First-principles data

WZr2Se7 in C2, monoclinic
functional: r²SCAN+rVV10
net magnetic moment μ: 0.00 Bohr magnetons per atom

FeSc3O6 in Pna21
functional: r²SCAN+U
net magnetic moment μ: 0.00 Bohr magnetons per atom

GaTi2SiN5 in P2/c
functional: r2SCAN
net magnetic moment μ: 0.00 Bohr magnetons per atom

NiCo6Ti2Si3 in P-3m1, trigonal
functional: r2SCAN
net magnetic moment μ: 0.64 Bohr magnetons per atom

NaSc(CO3)2 in R-3
functional: r2SCAN
net magnetic moment μ: 0.00 Bohr magnetons per atom

Al3NiGe3 in Pmm2, orthorhombic
functional: r2SCAN
net magnetic moment μ: 0.00 Bohr magnetons per atom

Fe12V2Ta3Sc in I-4m2, tetragonal
functional: r2SCAN
remark: the magnetic order is undecided
net magnetic moment μ: 1.46 Bohr magnetons per atom

K2VO9Se2 in Cc, monoclinic
functional: r²SCAN+U+rVV10
remark: the magnetic order is undecided
net magnetic moment μ: 0.07 Bohr magnetons per atom